Simulation summary

Al1 N1, N_i–N_i pair, charge state +1, C1 symmetry by HSE06 at r²SCAN's lattice -> mean distance from N to 2 N neighbours (for the other of the defect's two N) 1.367 Å, mean distance from N to 2 N neighbours (for one of the defect's two N) 1.367 Å